Task: estimate the r2SCAN+rVV10 result for Sc2ZnS (space group Cmcm).
Answer: K0 94 GPa

Task: estimate the r2SCAN+D4 result for AgBi2F12 (space group P-1).
Answer: D_calc 5.70 g/cm^3 and E_hull (compound itself excluded from the hull) -15 meV per atom

Q: What does r2SCAN+U give for Cu23VO24 (space group P-1)?
A: The D_calc is 6.05 g/cm^3 and the E_hull (compound itself excluded from the hull) is 56 meV per atom.

Q: What does DFT (r2SCAN) give for La3Mg4In4 (space group Immm)?
A: The volume is 27.4 Å³/atom.

Q: What does hybrid DFT (HSE06) give for wurtz-stannite Cu2ZnSiS4?
A: The hole Fermi surface complexity factor (HSE06) is 1.3, the smallest eigenvalue of the HSE06 hole effective mass tensor is 0.52 m0, the HSE06 hole effective mass along the heaviest direction is 2.55 m0, the min[E_VB1(k) − E_VB2(k)] for the top two valence bands near the VBM (HSE06) is 0.12 eV, the assured hole Fermi surface complexity factor (HSE06) is 1.3 and the assured HSE06 hole DOS effective mass is 1.26 m0.

Task: estimate the r2SCAN+U result for BaNi4O8 (space group R-3m).
Answer: net magnetization 0.00 μ_B/atom

Q: What does r2SCAN+rVV10 give for the Sc2Au2Tl (111) surface (space group #127)?
A: The surface energy σ is 1.41 J/m2.

Task: estimate the r2SCAN+U result for MnSn2O6 (space group #136).
Answer: volume 11.1 Å³/atom